First-principles data

Compound & Space group & Case & Method & Remark & Result \\
\hline
zinc-blende silicon carbide & - & substitutional Au on the Si site, net spin 2 μB at charge +1 and 3 μB at charge 0 & r2SCAN & from an extrapolated curve; such barriers missed their lab check, and real ones can be far lower & classical hole-capture energy barrier from the crossing of the configuration-coordinate curves, initial charge 0 0.04 eV \\
cobalt disilicide (CoSi$_2$) & Fm$\bar{3}$m & interstitial Ir atom & r2SCAN & not checked against measurements; it pushes an atom of Co off its site & solution energy of Ir relative to bulk Ir -0.79 eV \\
bare monoclinic WO3(001) & - & recoil ejection of O from the surface, kick along the outward normal to the O atom, which has 1 O-W bond to the surface and is outermost, 1.08 nm² cell at 0 K & r2SCAN & - & O–W internuclear separation for the bond holding it to the surface before the recoil is applied 1.69 angstrom; Bader partial charge on the recoil oxygen atom before it is kicked -0.68 e; avg. Bader charge (bonded W neighbors, pre-kick) 2.75 e \\
SiO$_2$/4H-SiC(11$\bar{2}$0) interface & - & Si atom (bonded to 3 O at 1.61 to 1.63 Å and 1 Si at 2.35 Å; 1.3 Å from the defect's centre; 4.8 Å into the amorphous SiO2 from the interface) at an O vacancy (charge 0; 4.4 Å into the amorphous SiO2 from the interface) in a stack & r²SCAN ΔSCF on HSE06 geometries & atoms' shifts narrowly missed their lab check; one small model of the interface; the frozen core made Si's shifts 12% too large in test molecules; includes this model's interface dipole & Si 2p XPS peak shift toward higher binding energy relative to the mean line inside defect-free 4H-SiC 1.95 eV \\
amorphous Ga-Zn oxide (Ga:Zn = 1:1) & - & O atom (bonded to 2 Ga and 1 Zn; 3.29 Å from the defect) at an O vacancy holding one H (charge +1; as H on metal; the missing O was bonded to 2 Ga and 1 Zn; nearest metals Ga at 1.8 Å, Zn at 2.1 Å, Ga at 2.8 Å, Zn at 2.9 Å and Ga at 3.2 Å) & r2SCAN & not checked against measurements; a learned potential made the glass; without the cell's charged background, about 0.2 eV higher per unit of positive charge; with the core hole its sign may differ & O 1s binding energy shift in the initial-state approximation, relative to the O mean in the pristine film 0.26 eV; O 1s binding energy shift in the initial-state approximation, relative to the same atom without the defect 0.05 eV \\
theta-Al2O3 & C2/m & F on O's site next to Mg on Al's site, in its lowest form at each charge & HSEsol & not checked against measurements & relaxation volume in charge state 0 5.4 Å^3; strain derivative of the formation energy in charge state 0 under tensile biaxial strain in the (001) plane -122 meV/%; formation energy change per unit tensile strain under [100] uniaxial stress, defect charge 0 -24 meV/% \\
(2×1)-reconstructed Si(100) surface with each dimer atom capped by one H & - & V atom (in C6H18N3V; bonded to 3 N, and to Si of the surface) of the adsorbed product of the step Si-H* + V(NMe2)4 → Si-V(NMe2)3* + HNMe2, coverage 0.85 per nm² & PBEsol ΔSCF on r²SCAN+rVV10 geometries & not checked against measurements; the product may have lower forms; about the mean of a spin-split line; less sure for a transition metal in a compound & V 2p3/2 core-level binding energy shift ΔE$_B$ referenced to V coordinated by O and 3 Cl in the free VOCl$_3$ molecule -5.65 eV \\
hydroxylated bixbyite In2O3(111), with 3.4 bridging OH per nm² & - & surface O atom (bonded to 3 In, and to Mg of the adsorbate; 0.4 Å below the adsorbate-free surface's top heavy atom) beside the adsorbed product of the step O-H* + MgCp2 → O-Mg(C5H5)* + CpH, coverage 0.56 per nm² & HSE06 ΔSCF on r²SCAN+rVV10 geometries & its lab check passed, but had no case like this; the product may have lower forms & O 1s binding energy (referenced to the vacuum level of the adsorbate-free surface, calibrated to one measured line) 533.88 eV; O 1s chemical shift referenced to the substrate's own O 1s line 0.05 eV \\
free-OH-terminated a-SiO$_2$, reconstructed, then dosed with HCl at 2.8 nm⁻² & - & recoil ejection of HCl from the surface, kick along the outward normal to the group HCl as a whole, which has no covalent bonds to the surface and whose Cl lies 1.35 Å below the highest atom, 1.45 nm² cell at 0 K, one trajectory after a recoil of 0.7143 eV & r²SCAN molecular dynamics & a learned potential made the glass & HCl displacement along the outward normal at t = 230.8 fs 3.51 angstrom; HCl displacement along the outward normal at t = 278.8 fs 4 angstrom; HCl displacement along the outward normal at t = 334.3 fs 4.5 angstrom \\
Pt(111)/w-AlN(0001)/Pt(111) capacitor in short circuit & - & 8 cation planes thick, fcc Pt strained to fit the film, abrupt single-domain model, with 1/3 N removed and 1/3 O added for each outermost cation at its top interface, polarized toward the top interface & RPBE on r²SCAN+rVV10 geometries & not checked against measurements; an electrode reconstructed; an electrode reconstructed in the reference capacitor; includes any change in the interface's reconstruction & ΔE relative to the stoichiometric interface, N$_2$ and O$_2$ references at 0 K, uncorrected -3.11 eV per N replaced \\
bare Ta(110) substrate & - & ordered monolayer of the phosphonic acid C12H11O3P (R-PO(OH)2 → RPO3H* + ½ H2, R = biphenyl-4-yl), 3.72 molecules per nm², 2 per cell & optB88-vdW on rev-vdW-DF2 geometries & not checked against measurements; noisy by about 0.05 eV & work function of the unfunctionalized surface 4.99 eV \\
adsorbate-free Rh(111) & - & Cl atom (in Cl3W; bonded to W, and to Rh of the surface) of the adsorbed product of the step WCl4* → WCl3* + Cl* (earlier: WCl5 dissociates at its bond to Cl), coverage 1.01 per nm² & RPBE ΔSCF on r²SCAN+rVV10 geometries & its lab check passed, but had no case like this; the product may have lower forms & Cl 2p3/2 core-level binding energy relative to E$_F$ (calibrated against one experimental peak) 198.84 eV \\
Si–Ge bond cleavage in SiH(OH)$_2$-GeH$_3$ (a cluster model of SiGe) by aqueous F⁻ in the presence of NH$_4$⁺ & - & 3 further explicit waters, etchant at 1 mol/L, its parts already together, associative path & ωB97M-V/SMD//B3LYP-D4 & this method missed its lab check; ωB97M-V's barriers for Ge and SiGe are far above those from measured etch rates & ΔG‡ at 25 °C (maximum rise in G from the reactants or any prior minimum) 31.4 kJ/mol; per-bond log10 TST rate (rate in s⁻¹) for 1 M preassociated etchant at T = 25 °C 7.3 \\
Si3N4 on the polar faces of Al0.25Ga0.75N & - & N atom (bonded to 3 Si at 1.70 to 1.77 Å; 5.2 Å from the defect's centre; 4.0 Å into the amorphous Si3N4 from the interface at the metal face (0001) of Al0.25Ga0.75N) at an N vacancy (charge -1; 1.2 Å into the amorphous Si3N4 from the interface at the metal face (0001) of Al0.25Ga0.75N) in a stack & PBEsol ΔSCF on HSE06 geometries & atoms' shifts narrowly missed their lab check; one small model of the interface & N 1s binding energy shift with respect to the same atom without the defect -0.29 eV; initial-state component of the N 1s CLS vs. the same atom in the defect-free cell -0.29 eV; final-state contribution to the N 1s core-level shift relative to the same atom without the defect 0.00 eV \\
F-terminated wurtzite ZnO(10$\bar{1}$0) with 11.9 F/nm² & - & ligand transfer F* + SiF3Cl → Cl* + SiF4, which hands Cl to a top Zn atom (originally bonded to 4 F and 1 O), 1.34 nm² cell & r²SCAN+rVV10 & other bonds change too; the product has a lower form; the surface is metastable, as it has a lower form & length of the Cl–Zn bond formed in the reaction, in the product geometry 2.31 angstrom \\
amorphous phase of In-Ga-Zn-O with 3:2:1 cation stoichiometry & - & Ga atom (bonded to 4 O; 2.52 Å from the defect) at interstitial H (charge -1; as a hydroxyl; nearest metals Ga at 2.4 Å, Ga at 2.5 Å, Zn at 2.5 Å, In at 2.7 Å and In at 2.7 Å) & HSE06 on r²SCAN geometries & such values missed their lab check; a learned potential made the glass; it may ionize in a larger cell; metals trap two of the electrons, and in HSE06 such forms are almost never as stable as charge +1 & ⁷¹Ga quadrupolar coupling constant C_Q 19.2 MHz \\